DFT results

Calculations on GeSi4C5 (P3m1) (on the lattice of SnSi4C5) with GFN1-xTB (tight binding) yield an electron effective mass m* of 0.54 m₀.

Calculations on a 2D slab of AgGaSeTe with DFT-HSE06 (remark: doubtful: this k-mesh is coarse for a metal) yield a WF of 5.81 eV.

Calculations on TiMoCoAl (Pmmm) (+3% biaxial strain in the (010) plane) with EAM (force field) (remark: doubtful: it relaxed to a cell whose proportions differ from the given one's by over 8%) yield a volume of 16.1 Å³/atom.

With DFT-r2SCAN, we obtain for rhombohedral ordered InAs0.5Sb0.5 (R3m, No. 160) (remark: doubtful: it includes the strain energy of another functional's geometry) a ΔEf of -0.29 eV per atom.